sodalite-type Al6Ca4O12S [I-43m]; TDDFT on the F centre (PBE0, in an embedded cluster); mean energy of the F centre's absorption band by TDDFT 2.75 eV; photon energy of the lowest part of the F centre's band by TDDFT 2.755 eV; splitting of the F centre's band by TDDFT 0.00 eV
Al4Ag4La3 [Immm]; r2SCAN; formation energy -0.37 eV/atom
moganite (SiO2) [C2/c], Ga on Si's site; the study of a defect (r2SCAN, along one configuration coordinate); width of the defect's emission band at half its height, at 300 K 0.84 eV; defect's Huang-Rhys factor 17.2
Sc2IrO6 [P42/mnm], neutral Sc vacancy; r2SCAN; change of the net moment by a vacancy 3.06 μB
Pb31CaSe32 [Pm-3m]; r2SCAN+rVV10; volume 28.9 Å³/atom
luzonite-type AlGa3As4; HSE06; calculated band gap 1.61 eV; vs experiment: Ga0.75Al0.25As (alloy, F-43m): band gap = 1.81 eV (film, 300 K, direct, reflectivity)
GdNa2KI6 [R3]; an estimate of Ce³⁺'s light (r2SCAN+U ΔSCF and a learned potential's force constants); estimated Stokes shift of Ce³⁺ 0.09 eV; estimated width of each of Ce³⁺'s two emission bands at 300 K 116 meV
Al16Sr7GeSi16O64 [P1]; r2SCAN; density 3.04 g/cm³; energy above competing phases 26 meV/atom; cohesive energy 6.37 eV/atom
hafnon (HfSiO4); r2SCAN; depth of the self-trapped hole's level 1.36 eV; hole self-trapping energy 0.363 eV
Tm4Ge3Si [Pmm2]; r2SCAN; volume 21.2 Å³/atom
HgTl2Cl8 [C2/m]; HSE06; calculated least direct gap 2.79 eV; calculated band gap with spin-orbit coupling 2.60 eV
SrLa2Sc2O7 [I4/mmm], (101) surface; r2SCAN; ionization energy 4.16 eV